Simulation summary

Within harmonic transition-state theory on rev-vdW-DF2, H2O2* dissociation to 2 OH* on Ir(111) with 1.9 ethylcyclopentadienyl (EtCp) per nm² (1.61 nm² cell) (remark: this method missed its lab check on clean surfaces' barriers) is found to have a 200 °C forward rate constant, log10(k/s⁻¹) of 12.7, a 300 °C forward rate constant, log10(k/s⁻¹) of 12.7, a 400 °C forward rate constant, log10(k/s⁻¹) of 12.8 and a log10 kb (s⁻¹ per site, unit coverages) at 300 °C of -9.0.

the reaction RhF5* → RhF4* + F* on Si-terminated MnP-type RhSi(011) (axes b < a < c) precovered with 7.6 F per nm² (1.58 nm² cell) was studied in harmonic transition-state theory on r2SCAN+rVV10//rev-vdW-DF2 (remark: the same calculation in rev-vdW-DF2 missed its lab check on clean surfaces' barriers; the surface itself rearranges; the layer rearranges into a higher form than its reference, and a lower one may exist; an adsorbed state may be short-lived; the search may have missed a lower arrangement of the layer), where its 200 °C forward rate constant, log10(k/s⁻¹) equals 10.9, its 300 °C forward rate constant, log10(k/s⁻¹) equals 11.3 and its 400 °C forward rate constant, log10(k/s⁻¹) equals 11.5.

the reaction CH3CH(CH3)OH* → CH3CH(CH2)OH* + H* on Ru(0001) precovered with 1.3 cod per nm² (1.59 nm² cell, cod: 1,5-cyclooctadiene) was studied in harmonic transition-state theory on r2SCAN+rVV10//rev-vdW-DF2 (remark: the same calculation in rev-vdW-DF2 missed its lab check on clean surfaces' barriers; may be too fast, as any rise to the separated fragments isn't counted), where its 200 °C forward rate constant, log10(k/s⁻¹) equals 6.1, its 300 °C forward rate constant, log10(k/s⁻¹) equals 7.1 and its 400 °C forward rate constant, log10(k/s⁻¹) equals 7.9.

Within harmonic transition-state theory on r2SCAN+rVV10//rev-vdW-DF2, the reaction CoCp2* + H* → Co(Cp)* + CpH* on Co(0001) (remark: the same calculation in rev-vdW-DF2 missed its lab check on barriers; its magnetic state may differ from rev-vdW-DF2's; the path may rise further; a lower path, on which other bonds change too, may exist; an H atom lies under the surface at this top, so a lower path may exist; only an estimate, as no saddle converged) is found to have a log10 of the forward rate constant in site⁻¹ s⁻¹ at 200 °C and unit coverages of -2.2, a log10 of the forward rate constant in site⁻¹ s⁻¹ at 300 °C and unit coverages of 0.2, a log10 of the forward rate constant in site⁻¹ s⁻¹ at 400 °C and unit coverages of 2.0 and a log10 kb (s⁻¹ per site, unit coverages) at 300 °C of -8.7.

CHC(CH)O* → CHCO* + CH* on Al/Ru-terminated RuAl(110) was studied in harmonic transition-state theory on RPBE//rev-vdW-DF2, where its 200 °C forward rate constant, log10(k/s⁻¹) equals 9.4, its 300 °C forward rate constant, log10(k/s⁻¹) equals 10.1, its 400 °C forward rate constant, log10(k/s⁻¹) equals 10.7 and its log10 kb (s⁻¹ per site, unit coverages) at 300 °C equals 5.6.

the surface reaction Hf(NH)Br3* + H* ⟶ Hf(NH)Br2* + HBr* on the Hf/N-terminated HfN(100) slab was studied in harmonic transition-state theory on r2SCAN+rVV10//rev-vdW-DF2 (remark: the same calculation in rev-vdW-DF2 missed its lab check on barriers; close to its periodic image, so may depend on the cell's size; freeing the products takes more than this barrier; the path's real top is probably higher; probably too high; only an estimate, as no saddle converged; a reactant or product has no intact minimum), where its log10 of the forward rate constant in site⁻¹ s⁻¹ at 200 °C and unit coverages equals -19.4, its log10 of the forward rate constant in site⁻¹ s⁻¹ at 300 °C and unit coverages equals -13.4 and its log10 of the forward rate constant in site⁻¹ s⁻¹ at 400 °C and unit coverages equals -9.2.

the surface reaction CHCHCCHCH* → CHCHCCHC* + H* over η2-CuAl(001) (Al/Cu termination, b < c < a setting) was studied in harmonic transition-state theory on r2SCAN+rVV10//rev-vdW-DF2 (remark: the same calculation in rev-vdW-DF2 missed its lab check on barriers), where its 200 °C forward rate constant, log10(k/s⁻¹) equals -6.9, its 300 °C forward rate constant, log10(k/s⁻¹) equals -3.3, its 400 °C forward rate constant, log10(k/s⁻¹) equals -0.8 and its log10 kb (s⁻¹ per site, unit coverages) at 300 °C equals 5.1.

the reaction Sc(CH3C(O)CHC(CH2)O)(acac)* → Sc(acac)* + CH3C(O)CHC(CH2)O* on Sc/Si-terminated ScSi(010) (axes c < a < b) (acac: acetylacetonate) was studied in harmonic transition-state theory on optB88-vdW//rev-vdW-DF2 (remark: the same calculation in rev-vdW-DF2 missed its lab check on barriers; only an estimate, as no saddle converged), where its 200 °C forward rate constant, log10(k/s⁻¹) equals -10.4, its 300 °C forward rate constant, log10(k/s⁻¹) equals -6.4, its 400 °C forward rate constant, log10(k/s⁻¹) equals -3.6 and its log10 kb (s⁻¹ per site, unit coverages) at 300 °C equals 8.8.

Within harmonic transition-state theory on rev-vdW-DF2, the reaction TiCpCl3* → TiCpCl2* + Cl* on Si-terminated C54-TiSi2(111) precovered with 3.3 (Cp) per nm² (1.82 nm² cell) (remark: this method missed its lab check on clean surfaces' barriers; only an estimate, as no saddle converged; may be too fast, as any rise to the separated fragments isn't counted) is found to have a 200 °C forward rate constant, log10(k/s⁻¹) of 0.8, a 300 °C forward rate constant, log10(k/s⁻¹) of 2.9, a 400 °C forward rate constant, log10(k/s⁻¹) of 4.4 and a common logarithm of the reaction probability per surface collision from the gas phase at 300 °C, layer blocking not included of -9.1.

the elementary step SiH3N(C(CH3)(NCH(CH3)2))(CH(CH3)2)* → SiH2N(C(CH3)(NCH(CH3)2))(CH(CH3)2)* + H* over CoSi2(111) with Si termination was studied in harmonic transition-state theory on r2SCAN+rVV10//rev-vdW-DF2 (remark: the same calculation in rev-vdW-DF2 missed its lab check on barriers; a lower, chelated state may have been missed), where its 200 °C forward rate constant, log10(k/s⁻¹) equals 9.2, its 300 °C forward rate constant, log10(k/s⁻¹) equals 9.7 and its 400 °C forward rate constant, log10(k/s⁻¹) equals 10.0.

Within harmonic transition-state theory on RPBE//rev-vdW-DF2, the surface step MoO2Br2* + Si* → MoO2Br* + SiBr* on the Mo/Si-terminated (110) surface of tetragonal MoSi2 is found to have a log10 of the forward rate constant in site⁻¹ s⁻¹ at 200 °C and unit coverages of 4.7, a log10 of the forward rate constant in site⁻¹ s⁻¹ at 300 °C and unit coverages of 6.3, a log10 of the forward rate constant in site⁻¹ s⁻¹ at 400 °C and unit coverages of 7.4 and a log10 kb (s⁻¹ per site, unit coverages) at 300 °C of 8.3.

Within harmonic transition-state theory on r2SCAN+rVV10//rev-vdW-DF2, the reaction Al(CH3CH(CH2)CH3)3Cl* + ZrCl3* → Al(CH3CH(CH2)CH3)2Cl* + Zr(CH3CH(CH2)CH3)Cl3* on Al-terminated D023-ZrAl3(110) (remark: the same calculation in rev-vdW-DF2 missed its lab check on barriers) is found to have a log10 of the forward rate constant in site⁻¹ s⁻¹ at 200 °C and unit coverages of 5.5, a log10 of the forward rate constant in site⁻¹ s⁻¹ at 300 °C and unit coverages of 6.6, a log10 of the forward rate constant in site⁻¹ s⁻¹ at 400 °C and unit coverages of 7.4 and a log10 kb (s⁻¹ per site, unit coverages) at 300 °C of -2.1.

the SiH3CH3* → SiH2CH3* + H* elementary reaction on Si-terminated PtSi ((011) facet, axes b < a < c) with an F precoverage of 5.1 per nm² (1.58 nm² cell) was studied in harmonic transition-state theory on optB88-vdW//rev-vdW-DF2 (remark: the same calculation in rev-vdW-DF2 missed its lab check on clean surfaces' barriers; it may split as it lands), where its 200 °C forward rate constant, log10(k/s⁻¹) equals 7.7, its 300 °C forward rate constant, log10(k/s⁻¹) equals 8.4 and its 400 °C forward rate constant, log10(k/s⁻¹) equals 9.0.

Within harmonic transition-state theory on optB88-vdW//rev-vdW-DF2, the reaction HCOOH* → HCOO* + H* on Mo(321) precovered with 1.2 PhEt per nm² (1.67 nm² cell, PhEt: ethylbenzene) (remark: the same calculation in rev-vdW-DF2 missed its lab check on clean surfaces' barriers) is found to have a 200 °C forward rate constant, log10(k/s⁻¹) of 9.3, a 300 °C forward rate constant, log10(k/s⁻¹) of 9.9, a 400 °C forward rate constant, log10(k/s⁻¹) of 10.4 and a log10 kb (s⁻¹ per site, unit coverages) at 300 °C of -4.1.

the reaction Si2Cl6* → 2 SiCl3* on Si-terminated IrSi(011) (axes b < a < c) precovered with 5.1 F per nm² (1.57 nm² cell) was studied in harmonic transition-state theory on rev-vdW-DF2 (remark: this method missed its lab check on clean surfaces' barriers; only an estimate, as no saddle converged; may be too fast, as any rise to the separated fragments isn't counted), where its 200 °C forward rate constant, log10(k/s⁻¹) equals -13.3, its 300 °C forward rate constant, log10(k/s⁻¹) equals -8.7, its 400 °C forward rate constant, log10(k/s⁻¹) equals -5.5 and its common logarithm of the reaction probability per surface collision from the gas phase at 300 °C, layer blocking not included equals -21.9.

Al(C2H5)F(a) → AlF(a) + C2H5(a) at the Al-terminated Ni2Al3(10-11) surface was studied in harmonic transition-state theory on r2SCAN+rVV10//rev-vdW-DF2 (remark: the same calculation in rev-vdW-DF2 missed its lab check on barriers; the barrier may be too low, as DFT didn't follow the whole path), where its 200 °C forward rate constant, log10(k/s⁻¹) equals 7.9, its 300 °C forward rate constant, log10(k/s⁻¹) equals 8.7, its 400 °C forward rate constant, log10(k/s⁻¹) equals 9.2 and its log10 kb (s⁻¹ per site, unit coverages) at 300 °C equals 6.1.

the reaction MoOCl4* → MoCl4* + O* on Si-terminated Mo3Si(110) precovered with 5.2 I per nm² (1.35 nm² cell) was studied in harmonic transition-state theory on rev-vdW-DF2 (remark: this method missed its lab check on clean surfaces' barriers; the layer rearranges into a higher form than its reference, and a lower one may exist; may be too fast, as any rise to the separated fragments isn't counted), where its 200 °C forward rate constant, log10(k/s⁻¹) equals -1.6, its 300 °C forward rate constant, log10(k/s⁻¹) equals 0.8, its 400 °C forward rate constant, log10(k/s⁻¹) equals 2.4 and its common logarithm of the reaction probability per surface collision from the gas phase at 300 °C, layer blocking not included equals 0.0.

the elementary step CHCHCHCHCHCH* + * → CHCHCHCCHCH* + H* on Rh(100) was studied in harmonic transition-state theory on RPBE//rev-vdW-DF2, where its 200 °C forward rate constant, log10(k/s⁻¹) equals 7.7, its 300 °C forward rate constant, log10(k/s⁻¹) equals 8.7, its 400 °C forward rate constant, log10(k/s⁻¹) equals 9.4 and its log10 kb (s⁻¹ per site, unit coverages) at 300 °C equals 7.5.

scission of surface-bound Al(CH3)3 into surface-bound Al(CH3)2 and CH3 on Pt(111) was studied in harmonic transition-state theory on optB88-vdW//rev-vdW-DF2 (remark: the same calculation in rev-vdW-DF2 missed its lab check on barriers; a bond is so stretched that an adsorbate may be little more than its pieces; a reactant or product has no intact minimum; further bonds break past the saddle), where its 200 °C forward rate constant, log10(k/s⁻¹) equals 12.1, its 300 °C forward rate constant, log10(k/s⁻¹) equals 12.2 and its 400 °C forward rate constant, log10(k/s⁻¹) equals 12.3.

the reaction Ni(tmeda)Cl2* → NiCl2* + tmeda* on Ni/Si-terminated NiSi(111) precovered with 3.9 I per nm² (1.54 nm² cell, tmeda: tetramethylethylenediamine) was studied in harmonic transition-state theory on r2SCAN+rVV10//rev-vdW-DF2 (remark: the same calculation in rev-vdW-DF2 missed its lab check on clean surfaces' barriers; the path may rise further; only an estimate, as no saddle converged; may be too fast, as any rise to the separated fragments isn't counted; may be bound too weakly, as this method favours another spin), where its 200 °C forward rate constant, log10(k/s⁻¹) equals 8.0, its 300 °C forward rate constant, log10(k/s⁻¹) equals 8.7 and its 400 °C forward rate constant, log10(k/s⁻¹) equals 9.1.

the surface reaction AlI3* → AlI2* + I* over Al3Sc(111) (Al/Sc termination) at an acac coverage of 2.5 per nm² (2.03 nm² cell, acac: acetylacetonate) was studied in harmonic transition-state theory on RPBE//rev-vdW-DF2 (remark: the layer rearranges into a higher form than its reference, and a lower one may exist; an adsorbed state may be short-lived; may be too fast, as any rise to the separated fragments isn't counted; the reactant is unbound in this method, so this means little), where its 200 °C forward rate constant, log10(k/s⁻¹) equals 11.7, its 300 °C forward rate constant, log10(k/s⁻¹) equals 11.8 and its 400 °C forward rate constant, log10(k/s⁻¹) equals 11.8.

Within harmonic transition-state theory on optB88-vdW//rev-vdW-DF2, the reaction SiH3CH3* → CH3* + SiH3* on Co/Si-terminated CoSi(100) precovered with 6.8 CH3 per nm² (1.17 nm² cell) (remark: the same calculation in rev-vdW-DF2 missed its lab check on clean surfaces' barriers; the layer rearranges into a higher form than its reference, and a lower one may exist) is found to have a 200 °C forward rate constant, log10(k/s⁻¹) of -2.4, a 300 °C forward rate constant, log10(k/s⁻¹) of 0.2, a 400 °C forward rate constant, log10(k/s⁻¹) of 2.0, a log10 kb (s⁻¹ per site, unit coverages) at 300 °C of 5.5 and a common logarithm of the reaction probability per surface collision from the gas phase at 300 °C, layer blocking not included of -13.7.

Within harmonic transition-state theory on optB88-vdW//rev-vdW-DF2, the reaction CHCN* → CHC* + N* on Al/Cu-terminated θ-CuAl2(101) (remark: the same calculation in rev-vdW-DF2 missed its lab check on barriers; the surface itself rearranges) is found to have a 200 °C forward rate constant, log10(k/s⁻¹) of 1.8, a 300 °C forward rate constant, log10(k/s⁻¹) of 3.7, a 400 °C forward rate constant, log10(k/s⁻¹) of 5.1 and a log10 kb (s⁻¹ per site, unit coverages) at 300 °C of 2.3.

Within harmonic transition-state theory on optB88-vdW//rev-vdW-DF2, SiH3CH3* → SiH2CH3* + H* on the Si-terminated TaSi2(10-12) surface with 7.9 CH3/nm² preadsorbed (1.53 nm² cell) (remark: the same calculation in rev-vdW-DF2 missed its lab check on clean surfaces' barriers; the surface itself rearranges; the layer rearranges into a lower form than its reference; an adsorbed state may be short-lived; the layer has a lower arrangement that the search missed; counts from the reactant's rearranged layer; the top may be too high, as its layer is in a higher form than the reactant's; only an estimate, as no saddle converged) is found to have a 200 °C forward rate constant, log10(k/s⁻¹) of 10.4, a 300 °C forward rate constant, log10(k/s⁻¹) of 10.8 and a 400 °C forward rate constant, log10(k/s⁻¹) of 11.1.

the reaction HI* → H* + I* on Si-terminated tetragonal WSi2(112) precovered with 6.4 I per nm² (1.24 nm² cell) was studied in harmonic transition-state theory on rev-vdW-DF2 (remark: this method missed its lab check on clean surfaces' barriers; the surface itself rearranges), where its 200 °C forward rate constant, log10(k/s⁻¹) equals 6.7, its 300 °C forward rate constant, log10(k/s⁻¹) equals 7.7, its 400 °C forward rate constant, log10(k/s⁻¹) equals 8.4, its log10 kb (s⁻¹ per site, unit coverages) at 300 °C equals 1.0 and its common logarithm of the reaction probability per surface collision from the gas phase at 300 °C, layer blocking not included equals -4.7.

Within harmonic transition-state theory on rev-vdW-DF2, the loss of one H atom from adsorbed HN(CH3)2 to the Si/Ti-terminated Ti5Si3(0001) surface, leaving N(CH3)2* and H* (remark: this method missed its lab check on barriers; the program warned about an electronic state) is found to have a 200 °C forward rate constant, log10(k/s⁻¹) of 7.4, a 300 °C forward rate constant, log10(k/s⁻¹) of 8.4, a 400 °C forward rate constant, log10(k/s⁻¹) of 9.2, a log10 kb (s⁻¹ per site, unit coverages) at 300 °C of -6.3 and a log10 of the fraction of gas-phase collisions with the surface that lead to reaction at 300 °C of 0.0.

the reaction CH3* → CH2* + H* on Si-terminated NiSi2(111) precovered with 3.5 CH3 per nm² (1.15 nm² cell) was studied in harmonic transition-state theory on rev-vdW-DF2 (remark: this method missed its lab check on clean surfaces' barriers), where its 200 °C forward rate constant, log10(k/s⁻¹) equals -3.8, its 300 °C forward rate constant, log10(k/s⁻¹) equals -1.0, its 400 °C forward rate constant, log10(k/s⁻¹) equals 1.0 and its log10 kb (s⁻¹ per site, unit coverages) at 300 °C equals 6.3.